Formula  Theory  Remark  Result
the reaction AlH2Br* → AlH2* + Br* on Al-terminated Al3Ti(110)  harmonic transition-state theory on optB88-vdW//rev-vdW-DF2  the same calculation in rev-vdW-DF2 missed its lab check on barriers  log10 kf(200 °C) in s⁻¹ 10.7; log10 kf(300 °C) in s⁻¹ 11.1; log10 kf(400 °C) in s⁻¹ 11.3; log10 of the site-normalized backward rate constant in s⁻¹ at unit coverages, 300 °C 12.4; log10 of the reaction probability per gas-surface collision at 300 °C 0.0
decomposition of chemisorbed or physisorbed SiHCl to surface-bound SiH and Cl on Co/Si-terminated CoSi(100)  harmonic transition-state theory on optB88-vdW//rev-vdW-DF2  the same calculation in rev-vdW-DF2 missed its lab check on barriers  log10 kf(200 °C) in s⁻¹ 10.9; log10 kf(300 °C) in s⁻¹ 11.2; log10 kf(400 °C) in s⁻¹ 11.4; log10 of the site-normalized backward rate constant in s⁻¹ at unit coverages, 300 °C 11.8